DFT results

| Formula | Space group | lab value | Theory | Result |
|---|---|---|---|---|
| cubic Zr₃N₄ | - | density 7.15 g/cm³ (cubic (c-Zr3N4)) | r2SCAN meta-GGA | mass per unit volume 7.04 g/cm^3; formation energy ΔEcp relative to the most competing phases 61 meV/atom; atomization energy per atom 6.92 eV/atom |
| ZnNiSb₂O₅ | P1, no. 1 | - | r2SCAN+U+rVV10 | mass per unit volume 5.35 g/cm^3; formation energy ΔEcp relative to the most competing phases 108 meV/atom |
| Ti₃RuGa₂Ge₃ | I4mm, no. 107 | - | r2SCAN meta-GGA | mass per unit volume 7.22 g/cm^3; formation energy ΔEcp relative to the most competing phases 322 meV/atom; atomization energy per atom 4.45 eV/atom; N(EF) 0.67 per eV per atom |
| Sr₃Zn₂O₅ | Cmcm, no. 63 | - | r2SCAN meta-GGA | mass per unit volume 5.11 g/cm^3; atomization energy per atom 4.62 eV/atom |
| V₃BC₂ | C2, no. 5 | - | r2SCAN meta-GGA | mass per unit volume 5.57 g/cm^3; formation energy ΔEcp relative to the most competing phases 31 meV/atom; atomization energy per atom 6.57 eV/atom; N(EF) 0.45 per eV per atom |
| YAu3P2 | Ibam | - | r2SCAN+rVV10 | mass per unit volume 9.24 g/cm^3; formation energy ΔEcp relative to the most competing phases 138 meV/atom; atomization energy per atom 4.34 eV/atom |
| Rb7Mn2I11 | C2/c | - | r2SCAN+U | mass per unit volume 3.58 g/cm^3; formation energy ΔEcp relative to the most competing phases 31 meV/atom |
| Ca3Sc | P312 | - | r2SCAN meta-GGA | mass per unit volume 1.79 g/cm^3; formation energy ΔEcp relative to the most competing phases 21 meV/atom; atomization energy per atom 2.55 eV/atom; N(EF) 0.46 per eV per atom |
| CaRuInGe₂ | P4₂/mmc, no. 131 | - | r2SCAN meta-GGA | mass per unit volume 6.64 g/cm^3; formation energy ΔEcp relative to the most competing phases 132 meV/atom; atomization energy per atom 4.07 eV/atom; N(EF) 0.55 per eV per atom |
| FeSc₂Te₄ | C2/m, no. 12 | - | r2SCAN+rVV10 | mass per unit volume 5.82 g/cm^3; atomization energy per atom 4.36 eV/atom; N(EF) 0.01 per eV per atom |
| YHf3N5 | R3 | - | r2SCAN meta-GGA | mass per unit volume 10.74 g/cm^3; formation energy ΔEcp relative to the most competing phases 226 meV/atom; atomization energy per atom 6.93 eV/atom |
| Co₃Ga₄ | R3̄m, no. 166 | - | r2SCAN meta-GGA | mass per unit volume 8.41 g/cm^3; formation energy ΔEcp relative to the most competing phases 34 meV/atom; atomization energy per atom 3.81 eV/atom; N(EF) 0.62 per eV per atom |
| MnCoGa₂ | I4/mmm, no. 139 | - | r2SCAN meta-GGA | mass per unit volume 8.04 g/cm^3; atomization energy per atom 3.57 eV/atom; N(EF) 0.344 per eV per atom |
| BeSi2Sb2 | I-4 | - | r2SCAN+rVV10 | mass per unit volume 4.38 g/cm^3; formation energy ΔEcp relative to the most competing phases 71 meV/atom; atomization energy per atom 3.75 eV/atom |
| AgTiNbO₅ | C2/m, no. 12 | - | r2SCAN meta-GGA | mass per unit volume 4.88 g/cm^3; formation energy ΔEcp relative to the most competing phases 33 meV/atom; atomization energy per atom 6.05 eV/atom |
| SeO | P1, no. 1 | - | r2SCAN+rVV10 | mass per unit volume 4.51 g/cm^3; formation energy ΔEcp relative to the most competing phases 25 meV/atom; atomization energy per atom 3.32 eV/atom; N(EF) 0.06 per eV per atom |